Simulation summary

CsCl-type GaRu by PBE => ΘD (elastic) 414.8 K
Mo2SiP [P-6m2] by PBEsol => ΘD (elastic) 578.1 K
SbAuPdSn [P3m1] by r2SCAN => ΘD (elastic) 200.9 K
Ga3P2As [I-4m2] by PBEsol => ΘD (elastic) 394.4 K
SrGaGeH [P3m1], +3% biaxial strain in the (0001) plane by PBEsol => ΘD (elastic) 337.1 K
ruthenium cobalt silicide (RuCoSi) [F-43m] by PBEsol => ΘD (elastic) 332.9 K
NbRu2Ir [P4/mmm] by r2SCAN => ΘD (elastic) 460.6 K
Li₄HCl₃ [Pm-3m] by PET-OMAD-S (machine-learned potential) => ΘD (elastic) 478.5 K
hexagonal Li₃Sb [P6₃/mmc] by PBEsol => ΘD (elastic) 349.1 K
molybdenum vanadium carbide (MoVC₂) [R3m] by PBEsol => ΘD (elastic) 414.0 K
InBN2 [P-4m2] by PBE => ΘD (elastic) 640.3 K
tungsten vanadium nitride (WVN₂) [P-6m2] by PBEsol => ΘD (elastic) 712.7 K
intermetallic IrAgCu₂ [P3m1] by PBEsol => ΘD (elastic) 317.4 K
ordered Ga₀.₅Al₀.₅N [P3m1] by PBEsol => ΘD (elastic) 725.5 K
BAlN2 [R3m] by PBEsol => ΘD (elastic) 1070 K
PtAlCu2 [I-4m2] by PBEsol => ΘD (elastic) 324.6 K